Computed values

| Compound | Case | Functional | Remark | Result |
|---|---|---|---|---|
| non-crystalline Ga$_{2}$O$_{3}$ | O vacancy holding one H (charge 0; as H on metal; the missing O was bonded to 3 Ga; nearest metals Ga at 1.7 Å, Ga at 2.5 Å, Ga at 2.7 Å, Ga at 3.2 Å and Ga at 3.7 Å) | r2SCAN meta-GGA | not checked against measurements; a learned potential made the glass; this form is never the stable one in HSE06 | standard deviation of the whole ESR pattern from In, Ga and H hyperfine splittings 193.9 mT; standard deviation of the whole ESR pattern from In, Ga and H hyperfine splittings (without the nucleus that adds most) 4.9 mT; participation ratio of the spin (as a share of a cell of about 180 atoms) 0.016 |
| amorphous gallium-zinc oxide (5:1 Ga:Zn) | O vacancy (charge +1) | LAK on r2SCAN geometries | not checked against measurements; a learned potential made the glass; such forms are almost never the stable ones; some sites may ionize in a larger cell; some sites aren't minima in HSE06 | standard deviation of the whole ESR pattern from In, Ga and H hyperfine splittings (mean over 32 sites) 99.1 mT; standard deviation of the whole ESR pattern from In, Ga and H hyperfine splittings (lowest of 32 sites) 40.5 mT; standard deviation of the whole ESR pattern from In, Ga and H hyperfine splittings (highest of 32 sites) 176.5 mT; scatter (1σ) of the standard deviation of the whole ESR pattern from In, Ga and H hyperfine splittings (over 32 sites) 38.0 mT |